Computed values

Q: What does r2SCAN with semicore states give for a Zn atom (bonded to 4 O at 1.89 to 2.16 Å) in amorphous In-Ga-Zn oxide (In:Ga:Zn = 2:1:3) (defect-free, quenched sample 1) (remark: such values missed their lab check; a learned potential made the glass)?
A: The ⁶⁷Zn NMR quadrupolar coupling parameter C_Q is 34.9 MHz.

Q: What does HSE06 on r2SCAN geometries give for a Zn atom (bonded to 4 O at 1.91 to 2.04 Å) (the lower in coupling of 2 such) in amorphous In-Ga-Zn-O (In:Ga:Zn = 1:1:4) (melt-quench model no. 3, without defects) (remark: such values missed their lab check; a learned potential made the glass)?
A: The ⁶⁷Zn NMR quadrupolar coupling parameter C_Q is 14.7 MHz.